First-principles data

Crystal  System  Method  Lowest Wiberg bond order from Y to the ligand's O  Highest Wiberg bond order from Y to the ligand's O  Smallest Wiberg bond order among the Y–OH2 bonds  Greatest Y–Ow Wiberg index among the water ligands
[Y(NO3)(H2O)7]²⁺(aq)  capped square antiprismatic, singlet, ligand bound by 2 O; ligand, in any protonation state: nitrate  ωB97M-V/SMD//B3LYP-D4 with no outer waters  0.23  0.28  0.28  0.32